First-principles data

* AuNb4GeC2 in P-6m2, No. 187: r²SCAN mean Bader charge (Nb) 1.44 e, mean Bader charge (Au) -1.09 e, mean Bader charge (Ge) -0.89 e, mean Bader charge (C) -1.89 e
* Mo2YLaSi2C in Cm, No. 8: r²SCAN mean Bader charge (La) 1.46 e, mean Bader charge (Y) 1.73 e, mean Bader charge (Mo) 0.30 e, mean Bader charge (Si) -1.05 e, mean Bader charge (C) -1.69 e
* PtNi14Co in Amm2, No. 38: r²SCAN mean Bader charge (Co) 0.31 e, mean Bader charge (Ni) 0.03 e, mean Bader charge (Pt) -0.74 e
* GaIr2BaAs in I4mm, No. 107: r²SCAN mean Bader charge (Ba) 1.32 e, mean Bader charge (Ir) -0.67 e, mean Bader charge (Ga) 0.22 e, mean Bader charge (As) -0.19 e
* Zr2PdZn in P4/mmm: r²SCAN mean Bader charge (Zr) 1.29 e, mean Bader charge (Pd) -1.56 e, mean Bader charge (Zn) -1.03 e
* Sn2Pd9Y in P4/mmm, No. 123: r²SCAN mean Bader charge (Y) 1.74 e, mean Bader charge (Pd) -0.39 e, mean Bader charge (Sn) 0.87 e
* La2MgNi4Si3 in P-4m2: r²SCAN mean Bader charge (La) 1.48 e, mean Bader charge (Mg) 1.49 e, mean Bader charge (Ni) -0.79 e, mean Bader charge (Si) -0.42 e
* Ga4In2Ca3 in C2/m, No. 12: r²SCAN mean Bader charge (Ca) 1.36 e, mean Bader charge (In) -0.50 e, mean Bader charge (Ga) -0.77 e
* Ru7U4Ge6 in Im-3m, No. 229: r²SCAN mean Bader charge (U) 1.53 e, mean Bader charge (Ru) -0.55 e, mean Bader charge (Ge) -0.37 e
* Pu2SiO5 in C2/c, No. 15: r2SCAN+U mean Bader charge (Pu) 2.17 e, mean Bader charge (Si) 3.31 e, mean Bader charge (O) -1.53 e
* K3Sc(IO3)6 in P-1: r²SCAN mean Bader charge (K) 0.88 e, mean Bader charge (Sc) 2.19 e, mean Bader charge (I) 2.70 e, mean Bader charge (O) -1.17 e
* Ni6La12P in Im-3, No. 204: r²SCAN mean Bader charge (La) 0.88 e, mean Bader charge (Ni) -1.38 e, mean Bader charge (P) -1.88 e
* In2Sr3As4 in C2/c, No. 15: r2SCAN+rVV10 mean Bader charge (Sr) 1.45 e, mean Bader charge (In) 0.70 e, mean Bader charge (As) -1.43 e
* VRb3F6 in C2/m, No. 12: r2SCAN+U mean Bader charge (Rb) 0.91 e, mean Bader charge (V) 2.11 e, mean Bader charge (F) -0.81 e
* Hg2BaRb2Se4 in C2/m, No. 12: r2SCAN+rVV10 mean Bader charge (Rb) 0.81 e, mean Bader charge (Ba) 1.42 e, mean Bader charge (Hg) 0.30 e, mean Bader charge (Se) -0.91 e
* InFeTi2 in P4/mmm, No. 123: r²SCAN mean Bader charge (Ti) 1.07 e, mean Bader charge (Fe) -1.23 e, mean Bader charge (In) -0.91 e
* MgRh2Zn2Ga2 in R-3m: r²SCAN mean Bader charge (Mg) 1.61 e, mean Bader charge (Rh) -1.20 e, mean Bader charge (Zn) 0.23 e, mean Bader charge (Ga) 0.17 e
* K4AsBr in I41/amd, No. 141: r2SCAN+rVV10 mean Bader charge (K) 0.74 e, mean Bader charge (As) -2.06 e, mean Bader charge (Br) -0.90 e
* ZnRhCaGe2 in I-4m2, No. 119: r²SCAN mean Bader charge (Ca) 1.41 e, mean Bader charge (Rh) -0.72 e, mean Bader charge (Zn) 0.24 e, mean Bader charge (Ge) -0.46 e
* NpSr2Te4 in Pbam, No. 55: r2SCAN+rVV10 mean Bader charge (Sr) 1.49 e, mean Bader charge (Np) 1.74 e, mean Bader charge (Te) -1.18 e
* PbAuNd in P63/mmc, No. 194: r²SCAN mean Bader charge (Nd) 1.57 e, mean Bader charge (Au) -1.05 e, mean Bader charge (Pb) -0.52 e
* C9H16O4 in C2/c, No. 15: r2SCAN+rVV10 mean Bader charge (C) 0.39 e, mean Bader charge (H) 0.09 e, mean Bader charge (O) -1.25 e
* InPd2Sr5 in I4/mcm, No. 140: r²SCAN mean Bader charge (Sr) 1.21 e, mean Bader charge (Pd) -1.74 e, mean Bader charge (In) -2.55 e
* BaH4P2O4 in Ccce, No. 68: r2SCAN+rVV10 mean Bader charge (Ba) 1.70 e, mean Bader charge (H) -0.59 e, mean Bader charge (P) 3.43 e, mean Bader charge (O) -1.55 e
* In2MgSc in Cmcm, No. 63: r²SCAN mean Bader charge (Sc) 1.33 e, mean Bader charge (Mg) 1.44 e, mean Bader charge (In) -1.38 e
* AgS in P63/mmc, No. 194: r²SCAN mean Bader charge (Ag) 0.45 e, mean Bader charge (S) -0.45 e
* AgNiY2 in P21/m, No. 11: r²SCAN mean Bader charge (Y) 1.54 e, mean Bader charge (Ni) -1.58 e, mean Bader charge (Ag) -1.51 e
* Al5CuSc in P4/mmm, No. 123: r²SCAN mean Bader charge (Sc) 1.28 e, mean Bader charge (Cu) -2.84 e, mean Bader charge (Al) 0.31 e
* GaY2As in Cmcm, No. 63: r²SCAN mean Bader charge (Y) 1.71 e, mean Bader charge (Ga) -1.48 e, mean Bader charge (As) -1.94 e
* Ga7AuSr2 in P4mm, No. 99: r²SCAN mean Bader charge (Sr) 1.39 e, mean Bader charge (Au) -1.23 e, mean Bader charge (Ga) -0.22 e
* Ni12GeSb3 in P4/mmm, No. 123: r²SCAN mean Bader charge (Ni) -0.10 e, mean Bader charge (Ge) 0.18 e, mean Bader charge (Sb) 0.33 e
* IrNiCsBr6 in P312, No. 149: r2SCAN+U+rVV10 mean Bader charge (Cs) 0.87 e, mean Bader charge (Ni) 1.01 e, mean Bader charge (Ir) 0.71 e, mean Bader charge (Br) -0.43 e